Simulation summary

DFT (PBEsol) predicts that an antimony-for-aluminum substitution (Sb(Al)) in ruthenium aluminide (RuAl) in Pm3̄m, no. 221 (remark: not checked against measurements) has a formation energy relative to that of Sb's most stable site (extreme Ru-rich limit, where a native defect costs no energy) of 0.00 eV, a formation energy relative to that of Sb's most stable site (extreme Al-rich limit, where a native defect costs no energy) of 0.00 eV and a formation energy relative to that of Sb's most stable site (chemical potentials midway between their two extremes) of 0.00 eV. RPBE predicts that an antimony-for-silicon substitution (Sb(Si)) in molybdenum disilicide (MoSi₂) in I4/mmm, no. 139 (remark: not checked against measurements) has a formation energy relative to that of Sb's most stable site (extreme Mo-rich limit, where a native defect costs no energy) of 0.00 eV, a formation energy relative to that of Sb's most stable site (extreme Si-rich limit, where a native defect costs no energy) of 0.08 eV and a formation energy relative to that of Sb's most stable site (chemical potentials midway between their two extremes) of 0.00 eV.